Calculated properties

LaY3Ag2 (space group P4/mmm) / r2SCAN (remark: doubtful) / c-axis unscreened plasma energy: 2.675 eV
LaFe2C2 (space group I4/mmm) / HSE06 / lowest optical phonon frequency at Γ (imaginary shown as negative): 104.4 cm-1
Mo2CuRh (space group P4/mmm) / PBEsol / incompressibility: 260 GPa
SnPb3STeSe2 (space group Pmm2), +1% uniaxial strain along [100] / r2SCAN / mean atomic volume: 30.1 Å^3/atom
ilmenite CdSnO3 (space group R-3), +1.2% biaxial strain in the (10-10) plane / LDA / mean atomic volume: 12.8 Å^3/atom
CaAgInSe3 (space group Cm) / TASK / average electron effective mass: 0.29 m0
AgAlO2 (space group Pna21), +4.5% uniaxial strain along [001], other dimensions held / HSE06 / calculated E_g: 2.35 eV [measured: unstrained AgAlO2 (orthorhombic β, Pna21): band gap = 2.95 eV]
CaCdAl8O14 (space group C2) / PBE0 / mean atomic volume: 12.3 Å^3/atom
Mg2C3 (space group Pnnm), -3.6% biaxial strain in the (001) plane, other dimensions held / PBEsol / total (electronic + ionic) dielectric constant: 9.7
Y2Ru2Zn (space group Immm) / PBEsol / lowest optical phonon frequency at Γ (imaginary shown as negative): 113.4 cm-1
GaAlSb2 (space group P3m1), +1% uniaxial strain along [0001] / WC (remark: doubtful: the gap is so narrow that the bands may be crossed or inverted) / calculated E_g: 0.14 eV
CsPbO6I (space group P312), external pressure of 20 GPa / LDA / calculated smallest direct gap: 1.147 eV
SrAg2In (space group F-43m) / LDA / lowest optical phonon frequency at Γ (imaginary shown as negative): 78.73 cm-1
ordered PbS0.25Se0.5Te0.25 (space group R3m), -1.5% (11-20) biaxial strain / r2SCAN / calculated E_g: 0.59 eV
Fe7Al2 (space group P-3m1), external pressure of 6 GPa / r2SCAN / lowest optical phonon frequency at Γ (imaginary shown as negative): 130.8 cm-1
Ca2C3 (space group C2/m) / PBEsol / v_t (polycrystal): 3.996 km/s / Debye temperature from elastic constants: 547.4 K
MoFe3Si2 (space group P4/mmm) / PBEsol / formation energy: -0.46 eV atom⁻¹
SnZnHg4Se4Te2 (space group Cm), at 4 GPa / PBEsol (remark: without LO-TO splitting) / maximum zone-center phonon frequency (no LO-TO splitting): 240 cm-1
Na4H2O2BrCl (space group Pm) / LDA / one-third of the trace of the high-frequency dielectric tensor: 2.660 / n_∞ (orientational average): 1.631
AlBN2 (space group P3m1), external pressure of 4 GPa / AM05 / mean atomic volume: 8.1 Å^3/atom
Pb6SSe4Te (space group P3m1) / MVS (remark: doubtful) / m_h* (harmonic average over directions): 0.121 m0
Zn3InAlS6 (space group R3m) / evGW0@r²SCAN / calculated E_g: 0.96 eV
Be2CuAlTe4 (space group I-42m) / r2SCAN / total (electronic + ionic) dielectric constant: 9.2
Ge7C (space group Pmm2) / LDA / formation energy: 0.28 eV atom⁻¹